{"formula": "single gas-phase pair of neutral B and Fe atoms", "case": "pair energy minus the sum of the isolated-atom energies, lowest state found", "xc": "scalar-relativistic PBE0", "remark": "not checked against measurements", "pair potential V(r) at r = 1.4 Å [eV]": -0.827, "pair potential V(r) at r = 1.5 Å [eV]": -1.702}
{"formula": "wurtzite AlN with Zn on 8.33% of the cation sites and Si on 8.33% of the cation sites", "case": "(0001) film at +3% biaxial strain, one quasi-random Al40Zn4Si4N48 cell", "xc": "DFT (r2SCAN)", "remark": "the same calculation in r2SCAN+rVV10 missed its lab check", "k_t² [%]": 12.6}
{"formula": "bare (111)-oriented Cu", "case": "band of the symmetric C-H stretch of CH3 bonded to C (one mode per cell) at the reacting site after the step EtSH → SEt* + H* (EtSH dissociates at a bond to H), cell area 0.9 nm²", "xc": "rev-vdW-DF2", "remark": "not checked against measurements; the product may have lower forms", "IR intensity per cell from the dynamic dipole normal to the surface [km/mol]": 0.3}
{"formula": "gaseous Ni(CO)3(NH3)", "case": "name: amminetricarbonylnickel", "xc": "ωB97M-V//ωB97X-D3(BJ)", "remark": "not checked against measurements", "adiabatic electron affinity for forming the anion as weakly bound fragments [eV]": 0.56, "vertical detachment energy (VDE) of the anion as a loosely bound fragment complex [eV]": 1.22}
{"formula": "polar orthorhombic ZrO₂ (space group 29) with cation-site In at 6.25% and compensating O vacancies on 1.56% of the O sublattice", "case": "(001) film, +2% biaxial strain, Zr₃₀In₂O₆₃ SQS cell, single domain, axis 1 = long axis, axis 3 ∥ P (fluorite reference)", "xc": "DFT (r2SCAN)", "remark": "not checked against measurements", "stiffness coefficient C11 [GPa]": 209, "stiffness coefficient C22 [GPa]": 345, "stiffness coefficient C33 [GPa]": 346, "stiffness coefficient C23 [GPa]": 108, "stiffness coefficient C13 [GPa]": 64, "stiffness coefficient C12 [GPa]": 61}
{"formula": "gas-phase dissociative electron attachment e⁻ + Sn(CH2SiMe3)Cl3 → Sn(CH2SiMe3)Cl2⁻ + Cl", "xc": "B2GP-PLYP-D3(BJ)//ωB97X-D3(BJ)", "remark": "not checked against measurements", "reaction threshold energy from thermochemistry at 0 K [eV]": 0.53}
{"formula": "amorphous SiCN:H with a hydrogen content of 39 at.% (simulation cell Si₃₆N₂₂C₂₈H₅₄)", "case": "reaction Si-C + H2S → Si-SH + H-C of one molecule with one Si-C bond, for cleavage of one typical 1.85 Å bond between the Si under attack (bound to 1 H, 1 N, 2 C) and the departing C (bound to 1 H, 3 Si, at 106°, 110° and 116° to that bond)", "xc": "r²SCAN on r²SCAN+rVV10 geometries", "remark": "the same calculation in r2SCAN+rVV10 missed its lab check on reaction energies; the glass is a bond-switching model", "ΔE_rxn (vs. free molecule + empty glass, negative = favourable) [eV]": 1.59}
{"formula": "bare (110) face of tungsten", "case": "reaction Hf(OiPr)4 → Hf(OiPr)3* + OiPr* (Hf(OiPr)4 = tetraisopropoxohafnium) at a full inhibitor layer of acetylacetone (enol) (bound by Hacac → C5H7O2* + ½ H2; 2.7 per nm²), less one molecule per cell,, lateral cell area 1.48 nm², under 10 Pa of gas", "xc": "transition-state theory on r²SCAN+rVV10", "remark": "not checked against measurements; a higher saddle may lie on the way; from a constrained structure, not a true saddle; with estimated vibrations", "Arrhenius activation energy of the surface reaction starting from the adsorbed state at 250 °C [eV]": 0.21, "log10 of the forward prefactor in s⁻¹ at 250 °C, with the adsorbed state as the initial state": 13.1, "common logarithm of the forward reaction rate coefficient (per second, from the adsorbed state) at 250 °C": 11.1, "log10 kr (reverse reaction, kr in s⁻¹) at 250 °C": 10.2, "log10 of the one-way (forward) rate per site in s⁻¹ at 250 °C, with no reverse reaction": 4.1}